Calculated properties

formula, symmetry, system, functional, result
As3 Ga2 In1, P1, "neutral interstitial gallium, 36-atom cell, μ_i = μ_i(pure element)", MACE-MPA-0+D3(BJ) (machine-learned potential), defect formation energy 1.95 eV
Al1 Au4 Mg1 Sc2, R-3m, "indium atom occupying a magnesium lattice site, 1 in every 4 substituted", r²SCAN+D3(BJ)-ATM, density of states within about 0.4 eV of the Fermi level 0.426 states/eV per atom
Cu3 Pd3 Pt1, R-3, -, EAM (force field), lowest optical phonon at the zone centre (negative if imaginary) 82.78 cm⁻¹
K1 O2 Y1(11-20) slab, P63/mmc, 8.6 Å thick film, N12-SX, ionization energy 3.65 eV
C5 Hf1 Nb2 Si2, Cm, "tantalum atom occupying a niobium lattice site (site 2 of 2), 1 in every 6 substituted", PBEsol+DMFT, largest lasting moment of a d shell in the paramagnet 0.108 μB; largest instantaneous moment of a d shell 1.619 μB
In1 K1 S1(001) slab, Cmcm, 9.0 Å thick film, r²SCAN+rVV10, ionization energy 3.95 eV
Mg2 S2 Se1 Zn1(110) slab, Cmc21, 6.0 Å thick film, SCAN+rVV10, electron affinity 3.10 eV
Pd5 Pt1 Si1 Y2, Cm, -, r²SCAN, mean distance from Pt to its nearest neighbour 2.351 Å; mean distance from Pd to its nearest neighbour 2.381 Å